{"compound": "Al2Cu2ZnTe6", "space_group": "P1, #1", "method": "DFT (PBEsol)", "density of states within about 0.4 eV of the Fermi energy [states/eV per atom]": 0.429}
{"compound": "GaAl2Zn3Rh6", "space_group": "Cmmm, #65", "method": "DFT (PBEsol)", "density of states within about 0.4 eV of the Fermi energy [states/eV per atom]": 0.296, "VRH shear modulus G [GPa]": 101.3, "E_VRH [GPa]": 261.4, "ν (Hill average)": 0.291, "aggregate compressional wave velocity V_P [km s⁻¹]": 5.895, "v_t (polycrystal) [km s⁻¹]": 3.202}
{"compound": "Al6N3As2Bi", "space_group": "Cm", "method": "r²SCAN-L", "remark": "doubtful", "density of states within about 0.4 eV of the Fermi energy [states/eV per atom]": 0.207}
{"compound": "AgCu3Ni6Ca2", "space_group": "Imm2, #44", "system": "-1.5% [001] uniaxial strain", "method": "r2SCAN meta-GGA", "density of states within about 0.4 eV of the Fermi energy [states/eV per atom]": 0.924, "E_strained − E_unstrained [meV/atom]": 1.522, "longitudinal stress in uniaxial tension (+) or compression (−) [GPa]": -2.222}